Calculations on Pt5TlAs (space group P4/mmm) with r²SCAN yield a per-atom electron population of the occupied As(4s) states of 1.6, a mean energy of the filled arsenic 4s states measured from the Fermi level of -13.22 eV, a per-atom electron population of the occupied As(4p) states of 3.4 and a mean energy of the filled arsenic 4p states measured from the Fermi level of -5.97 eV.